crystal, space group, case, functional, remark, energy of substitution [eV]
TaIr, "Pmma, #51", "arsenic incorporated on the iridium sublattice (site 1 of 2), on 1 of 12 sublattice sites", PET-OMAD-S (machine-learned potential), -, 1.4
K3HfTa2O9, "P-3m1, #164", "ruthenium incorporated on the tantalum sublattice, on 1 of 6 sublattice sites", r2SCAN meta-GGA, -, 6.5
Ti2ZnSb3, "P-4m2, #115", "indium incorporated on the zinc sublattice, on 1 of 4 sublattice sites", PET-OMAD-S (machine-learned potential), -, 0.4
CaCoGa4, "P2_1/m, #11", "aluminum incorporated on the cobalt sublattice, on 1 of 4 sublattice sites", DFT (PBEsol), -, 0.7
La2AuIn8, "P4/mmm, #123", "palladium incorporated on the gold sublattice, on 1 of 4 sublattice sites", OFR2, doubtful: it includes the strain energy of another functional's geometry, -0.8
MgHg3Se2Te2, "Pmm2, #25", "antimony incorporated on the selenium sublattice (next to 4 Hg), on 1 of 8 sublattice sites", rev-vdW-DF2, doubtful: it includes the strain energy of another functional's geometry, 1.1
Na3Ca2TaO6, "Fddd, #70", "nitrogen incorporated on the oxygen sublattice (site 1 of 2), on 1 of 12 sublattice sites", r2SCAN meta-GGA, -, 5.5
tetragonal SrHfO3, -, "rhodium incorporated on the strontium sublattice, on 1 of 6 sublattice sites", DFT (PBEsol), -, 9.2
ZrRh3B, Pm-3m, "Pd substituting for Rh, 1 in 24", PET-MAD-S 1.6 (machine-learned potential), -, 0.6
Ta3Ni, "Pm-3n, #223", "scandium incorporated on the tantalum sublattice, on 1 of 24 sublattice sites", PET-OMAD-S (machine-learned potential), -, 0.2
hcp Ni, -, "gallium substitutional, on 1 of 36 sublattice sites", SevenNet-0 (machine-learned potential), -, -1.1
La6IrTe2, P31m, "Cl substituting for Te, 1 in 6", optPBE-vdW, doubtful: it includes the strain energy of another functional's geometry, 0.3
Sc4InS2, "P2_1/m, #11", "iodine incorporated on the sulfur sublattice, on 1 of 8 sublattice sites", r2SCAN meta-GGA, -, 3.7
MgLa3AlS7, "P6_3, #173", "selenium incorporated on the sulfur sublattice (site 3 of 3), on 1 of 14 sublattice sites", r2SCAN meta-GGA, -, 0.5
rutile GeO2, P42/mnm, "Pd substituting for Ge, 1 in 16", HSE06 hybrid DFT, doubtful: it includes the strain energy of another functional's geometry, 4.4
InAl4PAs4, "Imm2, #44", "silicon incorporated on the aluminum sublattice (site 2 of 4), on 1 of 20 sublattice sites", HSE06 hybrid DFT, doubtful: it includes the strain energy of another functional's geometry, 2.4
Ru5Rh7, P2/m, "Au substituting for Rh (next to 5 Rh and 7 Ru), 1 in 14", MS1, doubtful: it includes the strain energy of another functional's geometry, 0.8
MgScIrNi, "F-43m, #216", "platinum incorporated on the iridium sublattice, on 1 of 8 sublattice sites", PET-OMat-S (machine-learned potential), -, -0.7
Hf2Ta2SSe7, P3m1, "Sc substituting for Ta (next to 3 S and 3 Se), 1 in 6", MACE-MPA-0 (machine-learned potential), doubtful: it includes the strain energy of another functional's geometry, -2.4
Pd2TlSe3, "P-3m1, #164", "iridium incorporated on the palladium sublattice (6-fold site), on 1 of 12 sublattice sites", DFT (PBEsol), -, 0.3
Ga5N4As, "R3m, #160", "carbon incorporated on the nitrogen sublattice (site 2 of 4), on 1 of 16 sublattice sites", r2SCAN meta-GGA, doubtful, 1.2
chalcopyrite CdSnAs2, "I-42d, #122", "rhodium incorporated on the cadmium sublattice, on 1 of 8 sublattice sites", r2SCAN meta-GGA, -, 0.8
Pd6AgSb, "P4/mmm, #123", "lithium incorporated on the silver sublattice, on 1 of 4 sublattice sites", PET-OMat-S (machine-learned potential), -, -0.9
Hf2TlC, "P6_3/mmc, #194", "boron incorporated on the carbon sublattice, on 1 of 8 sublattice sites", HSE06 hybrid DFT, doubtful: it includes the strain energy of another functional's geometry, 1.0
VIr8Ni2, "P-1, #2", "palladium incorporated on the iridium sublattice (site 4 of 4), on 1 of 24 sublattice sites", DFT (PBEsol), -, 0.4
Mg3Nb6O11, "P-3m1, #164", "titanium incorporated on the niobium sublattice, on 1 of 12 sublattice sites", r2SCAN+D3(BJ), -, -0.7
LuAlNb2O8, P1, "Hf substituting for Nb (6-fold site), 1 in 6", PET-OMat-S+D3(BJ) (machine-learned potential), -, -1.1
CdZn7S8, Pm, "Al substituting for Zn (site 4 of 7), 1 in 14", HSE06 hybrid DFT, doubtful: it includes the strain energy of another functional's geometry, 1.4
Pt2PdNi3, "C2, #5", "gallium incorporated on the nickel sublattice (site 3 of 3), on 1 of 18 sublattice sites", r2SCAN meta-GGA, -, -1.0
InGaZnO4, "R3m, #160", "iridium incorporated on the gallium sublattice, on 1 of 4 sublattice sites", optB88-vdW, doubtful: it includes the strain energy of another functional's geometry, 5.6
Zr3GaN2, "P6_3/mmc, #194", "lead incorporated on the gallium sublattice, on 1 of 6 sublattice sites", HSE06 hybrid DFT, -, 0.5
Mn2GeBr6, "C2/m, #12", "copper incorporated on the manganese sublattice, on 1 of 8 sublattice sites", rVV10, doubtful: it relaxed to a cell whose proportions differ from the given one's by over 8%, 1.4